Calculated properties

tetragonal TaRhIr₂ (P4/mmm) was studied in PBEsol, where its ΔHf equals -0.68 eV/atom. Hf2ZrTi3Nb3Ga3 (Cmm2) was studied in rVV10, where its DOS within ~0.4 eV of EF equals 1.072 states/eV per atom. Within PBEsol, orthorhombic Ga₆PAs₅ (C222) is found to have a ΔHf of -0.33 eV/atom. Within RS-DDH, hexagonal CsLaO₂ (P6₃/mmc) is found to have a calculated minimum direct energy gap of 4.947 eV. orthorhombic AlTi (Cmme) was studied in PBEsol+DMFT, where its highest long-lived on-site d-electron moment in the paramagnetic (PM) phase equals 0.219 μ_B, its max. instantaneous d moment equals 1.676 μ_B and its mass enhancement m*/m equals 1.208. monoclinic scandium aluminate (P2₁/m) ((100) plane strained biaxially by +3%) was studied in r2SCAN, where its elastic strain energy equals 16.54 meV per atom and its average in-plane normal stress (+ tensile, − compressive) equals 7.341 GPa. Within LDA, monoclinic silver tetrachloroaurate (C2/c) ((001) plane strained biaxially by +2%) (remark: doubtful: the gap is so narrow that the bands may be crossed or inverted) is found to have a calculated minimum direct energy gap of 0.031 eV. Within r2SCAN, tetragonal CrCo₄ (I4/m) (remark: doubtful) is found to have a magnetic moment per atom of 0.87 μB/atom. Within PBEsol, hexagonal Mg₂ScZn₆ (P6/mmm) (constrained to the Mg₂TiZn₆ lattice) is found to have a calculated energy gap of 0.00 eV. Within rVV10, rhombohedral GeMoTe₃ (R3̄) is found to have a ΔHf of 0.06 eV/atom. cubic CaMgScIn (F4̄3m) was studied in PBEsol, where its ΔHf equals -0.28 eV/atom. Within OFR2, orthorhombic Pt₄AgTiCu₄ (Pmmm) (at p = 5 GPa) is found to have a DOS within ~0.2 eV of EF of 0.495 states/eV per atom. Within HSE06, tetragonal PtRhAl₂ (I4/mmm) is found to have a DOS within ~0.2 eV of EF of 0.190 states/eV per atom and a Fermi velocity averaged over the Fermi surface of 11.41 10⁵ m/s. Within PBEsol, tetragonal CuCd₂GaTe₄ (I4̄2m) is found to have a lowest Γ-point phonon frequency excluding acoustic modes (imaginary reported as negative) of 42.76 cm^-1, an average κL at 300 K of 5.060 W/m·K, a lattice thermal conductivity perpendicular to the c axis at 300 K of 5.183 W/m·K, a lattice thermal conductivity in the c direction at 300 K of 4.814 W/m·K and an average κL at 300 K (isotopically pure) of 5.141 W/m·K. cubic ZrMoZn₄ (F4̄3m) was studied in PBEsol+DMFT, where its highest long-lived on-site d-electron moment in the paramagnetic (PM) phase equals 0.222 μ_B, its max. instantaneous d moment equals 1.797 μ_B and its mass enhancement m*/m equals 1.127. rhombohedral Cu₃Co (R3̄m) was studied in HSE12s, where its DOS within ~0.2 eV of EF equals 0.307 states/eV per atom, its spin polarisation in the vicinity of the Fermi level equals -12.06 % and its largest on-site spin moment equals 2.074 μ_B. cubic Ni₃PtN (Pm3̄m) was studied in BEEF-vdW, where its DOS within ~0.4 eV of EF equals 1.473 states/eV per atom. Within r2SCAN+rVV10, monoclinic CoPtSe₄ (P2/m) (uniaxial ε_[010] = +3%, ε⊥ = 0) is found to have a lowest Γ-point phonon frequency excluding acoustic modes (imaginary reported as negative) of 112.0 cm^-1. Within r2SCAN+D3(BJ), orthorhombic PtH₂Br₂ (Cmmm) is found to have a lowest Γ-point phonon frequency excluding acoustic modes (imaginary reported as negative) of 97.71 cm^-1. triclinic Mg₆S₃OSe₂ (P1) was studied in r2SCAN, where its ΔHf equals -1.73 eV/atom. Within r2SCAN+SOC, WH (P63/mmc) is found to have a volume of 8.8 Å³/atom. Within r2SCAN, orthorhombic Hf₃CO₂ (Immm) ((001) plane strained biaxially by +1%) is found to have a distance from O to its farthest first-shell neighbor of 2.389 Å and an out-of-plane strain normal to (001) of -1.284 %. BaLaZn2Si2 (P-3m1) was studied in HSE06, where its DOS within ~0.2 eV of EF equals 0.463 states/eV per atom, its Hill-averaged shear modulus GH equals 45.17 GPa, its isotropic Young's modulus in the Voigt–Reuss–Hill (VRH) scheme equals 108.4 GPa, its second-order elastic constant C11 equals 139.6 GPa, its second-order elastic constant C12 equals 26.47 GPa and its second-order elastic constant C13 equals 29.73 GPa. tetragonal LaCuN (P4₂/mmc) was studied in PBEsol, where its bulk modulus K equals 120 GPa. orthorhombic MgPSe (Pmn2₁) was studied in r2SCAN, where its volumetric mass density equals 3.526 g/cc, its ⟨dNN⟩ equals 2.342 Å, its unit-cell parameter a equals 3.474 Å, its b equals 5.497 Å, its lattice parameter c equals 6.623 Å and its average distance from the Mg site to its 6 nearest neighbors equals 2.702 Å. WTiC2 (Amm2) was studied in PBEsol, where its ΔHf equals -0.22 eV/atom. Within LDA, YGa3N4 (I-42m) is found to have a volume of 12.5 Å³/atom. rhombohedral CdSbSe₃ (R3̄) was studied in r2SCAN+D4, where its calculated minimum direct energy gap equals 1.012 eV. rhombohedral LuCuO₂ (R3̄m) ((101̄0) plane strained biaxially by -1%) was studied in HSE06, where its calculated energy gap equals 3.93 eV. rhombohedral Hf₂PSe₂ (R3̄m) was studied in HSE06+D3(BJ) (remark: without LO-TO splitting), where its top zone-centre optical mode equals 397 cm^-1. orthorhombic ordered W₀.₂₅Mo₀.₇₅ (Immm) was studied in PET-OMAD-S (machine-learned potential), where its highest phonon frequency at q = 0 for the cell used in the calculation equals 255.4 cm^-1. tetragonal ordered Ba₃In₀.₅Ga₀.₅O₅ (I4̄2m) (biaxially strained by +3% in the (001) plane, cell otherwise fixed) was studied in PBEsol, where its DOS within ~0.4 eV of EF equals 1.114 states/eV per atom, its elastic strain energy equals 13.83 meV per atom and its average in-plane normal stress (+ tensile, − compressive) equals 3.908 GPa.